Calculated properties

Formula	Symmetry	Method	Result
SrBaZr2O6	P4/mmm, #123	PBE0@PBE	theoretical direct band gap 6.126 eV
CaPbAl4S8	P422, #89	PET-MAD-S 1.6 (machine-learned potential)	average volume per atom 22.7 Å³ per atom